DFT results

parallel bilayer of GaSe-type AlS on H-MoTe2 in AbA CaaC stacking, sites labeled bottom to top, uppercase for anions and lowercase for cations, strained to the same lattice parameter by HSE06-D3(BJ) on r2SCAN+rVV10 geometries (remark: not checked against measurements; sensitive to the layer spacing, which this method didn't relax) -> energy relative to AbA BccB stacking 12.79 meV per unit cell